crystal; space group; case; functional; remark; result
Ni5Co2Cu4; Cm; -; HSE; doubtful: it includes the strain energy of another functional's geometry; ΔH_mix relative to Ni5Cu6 (C2/m) and Ni5Co6 (C2/m) -26.18 meV per atom
Co3 Cu4; I4mm; (100)-oriented surface, 5.0 Å film; r²SCAN; -; maximum atom-resolved spin moment 2.066 μB
Mn5Al; Cmmm; (100) surface, 3.9 Å film; HSEsol; doubtful; E_vac − EF 4.4 eV
Ba2 F1 N2; C2/c; -; vdW-DF-C09; doubtful: it includes the strain energy of another functional's geometry; E_form -1.9 eV atom⁻¹
F1 Pb3 Sr5; Fmmm; neutral vacancy on the strontium sublattice (4-fold site), 36-atom cell; GGA-PBEsol; -; density of electronic states g(E) within roughly 0.4 eV on either side of the Fermi level 0.602 states/eV per atom
Al5 In1 Sb6; Pm; neutral vacancy on the antimony sublattice (site 4 of 6), 24-atom cell; GGA-PBEsol; -; "mean outward displacement of first-shell atoms from the defect site -0.250 Å; displacement d_max of the most displaced host atom 1.152 Å"
B3 Ga1 N3 P1; P3m1; (11-20)-oriented surface, 7.2 Å film; rev-vdW-DF2; -; valence band maximum below the vacuum level 4.9 eV
Au2 Ga1 Sn2; Cmc2_1; -; r2SCAN+rVV10; -; calculated energy band gap 0.0 eV